Calculations on the reaction WOF4* + Si* → WOF3* + SiF* on W(110) with optB88-vdW//rev-vdW-DF2 (remark: the same calculation in rev-vdW-DF2 missed its lab check) yield an E_act vs. separately adsorbed reactants of 0.45 eV.
With RPBE//rev-vdW-DF2, we obtain for hydrogenation of the surface acac ligand to Hacac* by NH3*, leaving NH2*, on Mo(110) (Hacac: acetylacetone (enol), acac: acetylacetonate) (remark: the barrier may be too low, as DFT didn't follow the whole path) an E_act vs. separately adsorbed reactants of 1.28 eV.
With r²SCAN+rVV10//rev-vdW-DF2, we obtain for the surface reaction C6H6(ads) + O(ads) → cyclo[CCHCHCHCHCH](ads) + OH(ads) on Ru(10-15) (remark: the same calculation in rev-vdW-DF2 missed its lab check) an E_act vs. separately adsorbed reactants of 1.46 eV.
With RPBE//rev-vdW-DF2, we obtain for the reaction Ir(MeCp)* + O* → Ir(cyclo[C(CH2)CHCHCHCH])* + OH* on Ir(211) an E_act vs. separately adsorbed reactants of 1.15 eV.
With RPBE//rev-vdW-DF2, we obtain for the conversion of adsorbed Rh(CH2CHCH2)(CO)2 and adsorbed oxygen into adsorbed Rh(CH2CHCH2)(CO) and adsorbed CO2 on Rh(211) (remark: the saddle is only one stage's, and another may be higher; DFT didn't follow the whole path) an E_act vs. separately adsorbed reactants of 1.66 eV.
Calculations on the reaction H2O* + O* → 2 OH* on Al-terminated γ-TiAl(110) with r²SCAN+rVV10//rev-vdW-DF2 (remark: the same calculation in rev-vdW-DF2 missed its lab check; the slab's lower magnetic state isn't used; the top lies below the separated reactants or products) yield an E_act vs. separately adsorbed reactants of -0.06 eV.
With rev-vdW-DF2, we obtain for the reaction Ir(Me-amd)(CO)2* + H* → Ir(CO)2* + HMe-amd* on Si-terminated IrSi(011) (axes b < a < c) (HMe-amd: N,N'-dimethylacetamidine, Me-amd: N,N'-dimethylacetamidinate) (remark: this method missed its lab check) an E_act vs. separately adsorbed reactants of 0.48 eV.
With rev-vdW-DF2, we obtain for the conversion of adsorbed CH3C(N)CH2O and adsorbed oxygen into adsorbed CH3C(N)CHO and adsorbed OH on Cu(111) (remark: this method missed its lab check) an E_act vs. separately adsorbed reactants of 0.71 eV.
Calculations on the surface step ScI3* + AlI2* → AlI3* + ScI2* on the Al/Sc-terminated (111) face of Al3Sc with optB88-vdW//rev-vdW-DF2 (remark: the same calculation in rev-vdW-DF2 missed its lab check; the barrier may be too low, as DFT didn't follow the whole path; a lower minimum lies just before the saddle; the top lies below the separated reactants or products) yield an E_act vs. separately adsorbed reactants of 0.50 eV.
Calculations on the reaction Ti(NH2)Br* + H* → Ti(NH2)* + HBr* on the N/Ti-terminated TiN(100) surface with r²SCAN+rVV10//rev-vdW-DF2 (remark: the same calculation in rev-vdW-DF2 missed its lab check; freeing the products takes more than this barrier; a lower minimum lies just before the saddle; a reactant or product has no intact minimum) yield an E_act vs. separately adsorbed reactants of 3.08 eV.
Calculations on the reaction Ta(CH3)3Cl2* + AlH(CH3)2* → Ta(CH3)3Cl* + AlH(CH3)2Cl* on the Al-terminated Al3Ta(110) surface with r²SCAN+rVV10//rev-vdW-DF2 (remark: the same calculation in rev-vdW-DF2 missed its lab check; an adsorbed state has a lower form, perhaps behind a barrier; DFT didn't follow the whole path) yield an E_act vs. separately adsorbed reactants of 0.85 eV.
With rev-vdW-DF2, we obtain for the surface step Al(CH3)2Cl2* + NiCl* → Al(CH3)Cl2* + Ni(CH3)Cl* on the Al/Ni-terminated (110) face of NiAl (remark: this method missed its lab check; only an estimate, as no saddle converged) an E_act vs. separately adsorbed reactants of 0.76 eV.
With r²SCAN+rVV10//rev-vdW-DF2, we obtain for the reaction CoCp2* + O* → Co(cyclo[CCHCHCHCH])(Cp)* + OH* on Co(0001) (remark: the same calculation in rev-vdW-DF2 missed its lab check) an E_act vs. separately adsorbed reactants of 0.53 eV.
With r²SCAN+rVV10//rev-vdW-DF2, we obtain for the reaction NH* + O* → OH* + N* on Al-terminated θ-CuAl2(001) (remark: the same calculation in rev-vdW-DF2 missed its lab check) an E_act vs. separately adsorbed reactants of 2.16 eV.
Calculations on the conversion of Si2H6* + Cl* to SiH3SiH2* + HCl* on the Si-terminated (011) slab of RhSi in the MnP structure (unit cell with b < a < c) with RPBE//rev-vdW-DF2 (remark: a lower minimum lies just before the saddle; further bonds break past the saddle) yield an E_act vs. separately adsorbed reactants of 1.23 eV.
With rev-vdW-DF2, we obtain for the reaction MoOCl4* + SiH3* → MoOCl3* + SiH3Cl* on the Si-terminated Mo5Si3(110) surface (remark: this method missed its lab check; further bonds break past the saddle) an E_act vs. separately adsorbed reactants of 1.67 eV.
With optB88-vdW//rev-vdW-DF2, we obtain for the reaction SiCl* + H* → HCl* + Si* on Si-terminated tetragonal MoSi2(112) precovered with 7.3 Si per nm² (surface cell area 1.24 nm²) (remark: the same calculation in rev-vdW-DF2 missed its lab check on clean surfaces' barriers; the surface itself rearranges; the layer rearranges into a lower form than its reference; the barrier may be too high, as the path starts above the reactants' lowest state; the search may have missed a lower arrangement of the layer) an E_act vs. separately adsorbed reactants of 2.01 eV and a reverse activation barrier from the separately adsorbed products of 0.46 eV.
Calculations on the reaction RhCl(CO)2* + AlH2* → Rh(CO)2* + AlH2Cl* on Al/Rh-terminated RhAl(110) with RPBE//rev-vdW-DF2 (remark: the saddle is only one stage's, and another may be higher; DFT didn't follow the whole path; the saddle is mainly another motion than the bond's breaking) yield an E_act vs. separately adsorbed reactants of 0.14 eV.
Calculations on amidine formation on Ni(111) via Me-amd(ad) + H2O2(ad) → HMe-amd(ad) + OOH(ad) (HMe-amd: N,N'-dimethylacetamidine, Me-amd: N,N'-dimethylacetamidinate) with RPBE//rev-vdW-DF2 (remark: a reactant or product has no intact minimum) yield an E_act vs. separately adsorbed reactants of 0.14 eV.
Calculations on the reaction MoF* + H* → Mo* + HF* on Mo/N-terminated β-Mo2N(001) with rev-vdW-DF2 (remark: this method missed its lab check; the saddle is only one stage's, and another may be higher; DFT didn't follow the whole path) yield an E_act vs. separately adsorbed reactants of 2.32 eV.
Calculations on the reaction Ir(EtCp)* + H* → Ir* + EtCpH* on Al/Ir-terminated IrAl(110) (EtCpH: 1-ethylcyclopentadiene) with rev-vdW-DF2 (remark: this method missed its lab check; a much lower path may exist; DFT didn't follow the whole path) yield an E_act vs. separately adsorbed reactants of 2.12 eV.
Calculations on the conversion of H2O* + Cl* to HCl* + OH* on the Si termination of C49-TiSi2(021) (cell axes a < c < b) with r²SCAN+rVV10//rev-vdW-DF2 (remark: the same calculation in rev-vdW-DF2 missed its lab check) yield an E_act vs. separately adsorbed reactants of 0.77 eV.
Calculations on the reaction NH3* + Cl* → NH2* + HCl* on Hf/N-terminated HfN(100) with r²SCAN+rVV10//rev-vdW-DF2 (remark: the same calculation in rev-vdW-DF2 missed its lab check; the program warned about an electronic state; freeing the products takes more than this barrier; a lower minimum lies just before the saddle; a reactant or product has no intact minimum) yield an E_act vs. separately adsorbed reactants of 2.09 eV.
Calculations on the reaction MoOCl4* + Si* → MoOCl3* + SiCl* on Si-terminated Mo3Si(110) with RPBE//rev-vdW-DF2 yield an E_act vs. separately adsorbed reactants of 0.49 eV.
Calculations on the reaction Ru(acac)* + H* → Ru* + Hacac* on Al-terminated RuAl(100) (Hacac: acetylacetone (enol), acac: acetylacetonate) with optB88-vdW//rev-vdW-DF2 (remark: the same calculation in rev-vdW-DF2 missed its lab check; the barrier may be far too high, as the path may not begin at the reactant's lowest pose; only an estimate, as no saddle converged) yield an E_act vs. separately adsorbed reactants of 1.95 eV.